DFT results

formula	symmetry	theory	result
tetragonal Ba5Sb3O	I4/mcm	r²SCAN+rVV10 with the gap of HSE06, with independent particles	film's extinction coefficient k at 193 nm 1.63; film's refractive index n at 193 nm 1.23
OsZnSr2O6 double perovskite	-	r²SCAN, with independent particles	film's extinction coefficient k at 193 nm 0.85; film's refractive index n at 193 nm 2.30
orthorhombic Al5Pd2Ba	Immm	r²SCAN, with independent particles	film's extinction coefficient k at 193 nm 1.64; film's refractive index n at 193 nm 1.04; thickness for an optical density of 3 at 193 nm 69 nm
monoclinic ScY2Te4	C2/m	r²SCAN, with independent particles	film's extinction coefficient k at 193 nm 1.90; film's refractive index n at 193 nm 1.79; thickness for an optical density of 3 at 193 nm 56 nm